silver fluoride (AgF) (space group P6_3/mmc), +2.4% biaxial strain in the (0001) plane, other dimensions held by DFT (PBEsol) (remark: without LO-TO splitting) => top zone-centre optical mode 303 cm⁻¹
HgBe4STe4 (space group R3m) by DFT (PBEsol) (remark: without LO-TO splitting) => top zone-centre optical mode 592 cm⁻¹